First-principles data

1. Cd5S3Te2 (I-4m2), (100)-oriented surface, 6.6-Å-thick slab: PBE+D4 theoretical VBM–CBM gap 1.12 eV; vs lab value: CdS0.6Te0.4 (alloy): optical gap 1.54 eV (film, direct allowed transition, Tauc plot)